DFT results

According to DFT-r2SCAN, CoCaSi (P4/nmm) has a G of 47 GPa and a Young's modulus of elasticity of 113 GPa.

At the DFT-r2SCAN level, Cs2LiAlCl6 (Fm-3m) shows a G of 12 GPa and a Young's modulus of elasticity of 32 GPa.

At the DFT-r2SCAN level, Cu2Ti3C2 (R-3m) shows a G of 95 GPa and a Young's modulus of elasticity of 239 GPa.

According to DFT-r2SCAN, Ta2HfB2C2 (R-3m) has a G of 228 GPa and a Young's modulus of elasticity of 548 GPa.

According to DFT-r2SCAN, NaK2SbO4 (P2/c) has a G of 34 GPa and a Young's modulus of elasticity of 87 GPa.

According to DFT-r2SCAN, Cr2Mo (Fd-3m) has a G of 60 GPa and a Young's modulus of elasticity of 168 GPa.

According to DFT-r2SCAN, Bi13Tm3O24 (R3) has a G of 33 GPa and a Young's modulus of elasticity of 82 GPa.

At the r2SCAN+D4 level, Cd(NH3)2F2 (C2/m) shows a G of 19 GPa and a Young's modulus of elasticity of 52 GPa.

According to DFT-r2SCAN, HfZrTi6N8 (Fm-3m) has a G of 185 GPa and a Young's modulus of elasticity of 456 GPa.

At the r2SCAN+rVV10 level, Sc3Sb2Te (Immm) shows a G of 44 GPa and a Young's modulus of elasticity of 109 GPa.

At the DFT-r2SCAN level, WNbY5O12 (C2) shows a G of 76 GPa and a Young's modulus of elasticity of 197 GPa.

According to r2SCAN+rVV10, CuLaTe2 (Pnma) has a G of 26 GPa and a Young's modulus of elasticity of 68 GPa.

At the DFT-r2SCAN level, Pt4La (P6/mmm) shows a G of 44 GPa and a Young's modulus of elasticity of 121 GPa.

At the DFT-r2SCAN level, Nb2MgO4 (Pbcn) shows a G of 110 GPa and a Young's modulus of elasticity of 272 GPa.

According to DFT-r2SCAN, ScPa2KP4 (R-3m) has a G of 36 GPa and a Young's modulus of elasticity of 90 GPa.

According to DFT-PBEsol, AuTa3C2Sb (P2_1/m) has a G of 76 GPa and a Young's modulus of elasticity of 200 GPa.

According to DFT-r2SCAN, Na2As7Te12 (C2/m) has a G of 11 GPa and a Young's modulus of elasticity of 28 GPa.

According to DFT-r2SCAN, InNiCu2 (Pmmn) has a G of 45 GPa and a Young's modulus of elasticity of 122 GPa.

According to DFT-r2SCAN, OsCoP (Pnma) has a G of 101 GPa and a Young's modulus of elasticity of 269 GPa.

At the DFT-r2SCAN level, RhMgP (Pnma) shows a G of 59 GPa and a Young's modulus of elasticity of 157 GPa.

At the r2SCAN+rVV10 level, SrCaS2O8 (Amm2) shows a G of 27 GPa and a Young's modulus of elasticity of 72 GPa.

According to DFT-r2SCAN, Sc2ZnCdCs2Se3S3 (Amm2) has a G of 20 GPa and a Young's modulus of elasticity of 48 GPa.

According to r2SCAN+rVV10, TcHg8Mg7Se8S8 (R3m) has a G of 14 GPa and a Young's modulus of elasticity of 39 GPa.

At the DFT-r2SCAN level, ZrCr2O8 (Pmn2_1) shows a G of 16 GPa and a Young's modulus of elasticity of 40 GPa.

At the DFT-r2SCAN level, pyrite-type SiO2 (Pa-3) shows a G of 243 GPa and a Young's modulus of elasticity of 592 GPa. Experimentally, SiO2 (amorphous) has a Young's modulus of 70 GPa (293 K). Experimentally, SiO2 (amorphous, vitreous) has a shear modulus of 31.5 GPa.

At the r2SCAN+rVV10 level, Ir3ThNaSi3 (P4/nmm) shows a G of 57 GPa and a Young's modulus of elasticity of 145 GPa.

At the r2SCAN+U level, kotoite-type Ni3B2O6 shows a G of 83 GPa and a Young's modulus of elasticity of 213 GPa.

At the DFT-r2SCAN level, GaNb2C MAX phase (P6_3/mmc) shows a G of 112 GPa and a Young's modulus of elasticity of 280 GPa.

At the r2SCAN+rVV10 level, NaLiCd2Al2F12 (P321) shows a G of 27 GPa and a Young's modulus of elasticity of 71 GPa.

According to DFT-r2SCAN, PtGaSi (P4/nmm) has a G of 21 GPa and a Young's modulus of elasticity of 60 GPa.

At the DFT-r2SCAN level, Ra2PtAu2 (Cmcm) shows a G of 18 GPa and a Young's modulus of elasticity of 47 GPa.

At the DFT-r2SCAN level, ScLaSi2B2O10 (Pc) shows a G of 75 GPa and a Young's modulus of elasticity of 191 GPa.